Computed values

r2SCAN run on Sr10Al4Si6O [Immm] finished: reflection dip wavelength λ_dip = 420 nm, dip reflectance = 37 %
r2SCAN run on Al6Ba4Sr [P-6m2] finished: reflection dip wavelength λ_dip = 460 nm, dip reflectance = 46 %
r2SCAN run on PdRh2Sc3 [P4/mmm] finished: reflection dip wavelength λ_dip = 440 nm, dip reflectance = 28 %
r2SCAN run on SSc6Se2Te3 [C2/m] finished: reflection dip wavelength λ_dip = 470 nm, dip reflectance = 25 %
r2SCAN run on MgNiSn4 [I4/mcm] finished: reflection dip wavelength λ_dip = 700 nm, dip reflectance = 65 %
r2SCAN run on AgGaMg2 [P4/mmm] finished: reflection dip wavelength λ_dip = 460 nm, dip reflectance = 66 %
r2SCAN run on Ca3Mg [P4/mmm] finished: reflection dip wavelength λ_dip = 420 nm, dip reflectance = 51 %
r2SCAN run on CScTeY [P-6m2] finished: reflection dip wavelength λ_dip = 460 nm, dip reflectance = 28 %
r2SCAN run on C2Ga2MoV3 [P3m1] finished: reflection dip wavelength λ_dip = 560 nm, dip reflectance = 47 %
r2SCAN run on Ti3Rh2Ir [P4/mmm] finished: reflection dip wavelength λ_dip = 500 nm, dip reflectance = 50 %
r2SCAN run on S2Sc3Se [Immm] finished: reflection dip wavelength λ_dip = 420 nm, dip reflectance = 3 %
r2SCAN run on LaYPdAu [F-43m] finished: reflection dip wavelength λ_dip = 650 nm, dip reflectance = 35 %
r2SCAN run on MgPtIn2 [Cmcm] finished: reflection dip wavelength λ_dip = 580 nm, dip reflectance = 55 %
r2SCAN run on IrMg4RuSi2 [P-6m2] finished: reflection dip wavelength λ_dip = 620 nm, dip reflectance = 46 %
r2SCAN run on Au6LaY5 [Cmmm] finished: reflection dip wavelength λ_dip = 510 nm, dip reflectance = 40 %
r2SCAN run on Ge4La3Ni2Pt2 [Immm] finished: reflection dip wavelength λ_dip = 540 nm, dip reflectance = 37 %
r2SCAN run on AuPtZnZr [F-43m] finished: reflection dip wavelength λ_dip = 450 nm, dip reflectance = 35 %
r2SCAN run on InMoRh2 [P4/mmm] finished: reflection dip wavelength λ_dip = 460 nm, dip reflectance = 53 %
r2SCAN run on Au2ZnGa2 [P63/mmc] finished: reflection dip wavelength λ_dip = 520 nm, dip reflectance = 64 %
r2SCAN run on AlRu3Ti4 [Pmmm] finished: reflection dip wavelength λ_dip = 500 nm, dip reflectance = 55 %
r2SCAN run on GaMgPdZn2 [Cmcm] finished: reflection dip wavelength λ_dip = 660 nm, dip reflectance = 63 %
r2SCAN run on As2CaLaNi2 [P-3m1] finished: reflection dip wavelength λ_dip = 710 nm, dip reflectance = 40 %
r2SCAN run on Cu2TiZn3 [P63/mmc] finished: reflection dip wavelength λ_dip = 520 nm, dip reflectance = 42 %
r2SCAN run on Co2RhTa2 [P4/mbm] finished: reflection dip wavelength λ_dip = 510 nm, dip reflectance = 49 %